At the r2SCAN-D4/SMD//B3LYP-D4 level, the breaking by OH⁻ in the presence of N(CH3)4⁺, in water, of the Si-Si bond of a corner SiF-Si on a ten-atom silicon cage capped with H (a (111)-face cluster model of silicon) (3 further explicit waters, etchant at 1 mol/L, its parts already together, associative path) (remark: this method missed its lab check) shows a relative Gibbs energy of the pre-reactive complex (25 °C, separated reactants as zero) of 28.0 kJ mol⁻¹, a relative Gibbs energy of TS1 (Si-O formation, 25 °C, separated reactants taken as zero) of 42.5 kJ mol⁻¹, a Gibbs free energy change for forming the intermediate adduct from the separated reactants at 25 °C of -15.3 kJ mol⁻¹, a G_TS2 − ΣG(isolated reactants) at 25 °C (cleavage of the Si–Si bond and transfer of H) of 5.0 kJ mol⁻¹ and a free energy of the product complex with respect to the isolated reactants at 25 °C of -87.2 kJ mol⁻¹.

At the LC-ωPBE-D3(BJ)/SMD//B3LYP-D4 level, the aqueous cleavage of the Si-O bond of SiF-O at a corner of the cube Si8O12, whose other corners bear H (a cluster model of SiO2) by OH⁻ (3 further explicit waters, etchant at 1 mol/L, associative path) (remark: this method missed its lab check) shows a relative Gibbs energy of the pre-reactive complex (25 °C, separated reactants as zero) of 40.4 kJ mol⁻¹, a relative Gibbs energy of TS1 (Si-O formation, 25 °C, separated reactants taken as zero) of 60.8 kJ mol⁻¹, a Gibbs free energy change for forming the intermediate adduct from the separated reactants at 25 °C of -29.5 kJ mol⁻¹, a G_rel(TS2) at 25 °C (Si–O bond rupture, isolated reactants = 0) of 13.0 kJ mol⁻¹ and a free energy of the product complex with respect to the isolated reactants at 25 °C of -30.1 kJ mol⁻¹.